## Cu2TiCl6 (space group R3), on the lattice of Cu2SnCl6
HSE06+D3(BJ) results
calculated smallest direct gap: 2.159 eV